Simulation summary

At the MS2 level, Li3Sb (lithium antimonide) (space group Fm-3m, cubic) shows an electron effective mass of 0.36 m_0.
At the GGA-PBEsol level, VZr2N3 (space group I4/mmm) (remark: not the ground state) shows a ΔH_f of -1.62 eV atom⁻¹.
According to PET-OMAD-S (machine-learned potential), La3PbTe4 (space group Pm-3m, cubic) has a ΔH_f of -1.13 eV atom⁻¹.
At the GGA-PBEsol level, GaAl2BN4 (space group I-42m) shows a ΔH_f of -1.10 eV atom⁻¹.